Simulation summary

At the DFT-r2SCAN level, LiSc2(SH)S3 in Pm, monoclinic shows a crystal density of 2.38 g/cm3, an E_compound − E_competing phases of 51 meV per atom and a cohesive energy per atom of 4.64 eV per atom.